A surface Mo atom (bonded to O and 10 Mo, and to 2 C of the adsorbate; 0.9 Å below the adsorbate-free surface's top heavy atom) beside intact adsorbed tricarbonyl(1,3-cyclohexadiene)ruthenium on p(2×1)-O/Mo(110) (0.5 ML, threefold hollow) (adsorbate coverage of 0.89 per nm²) was studied in r²SCAN on r²SCAN+rVV10 geometries (remark: at best metastable, as a reacted form is lower), where its Bader charge of Mo (ground state) equals 0.77 e and its Bader charge of Mo (with the core hole, counting its charge) equals 0.30 e.